Simulation summary

hexagonal BeHf6Ge2 (space group P-62m, hexagonal) by r²SCAN, for its lowest face → γ_s 2.02 J/m^2, work function 4.12 eV